We ran PBEsol+D3(BJ) on PbCd4Se5 (space group Imm2) and found that its directionally averaged hole effective mass (harmonic mean) is 1.785 m₀.

When Ba2Cu2Cd2Te5 (space group P1) is calculated with hybrid DFT (HSE06), the longest Cd–X distance (X = first-shell neighbor) is 3.115 Å.